DFT results

LiLa [P4/mmm] was studied in PBE (remark: doubtful: the cell and its end members may not have kept one structure), where its energy of mixing from La and Li in the Fm-3m structure equals 131.8 meV/atom.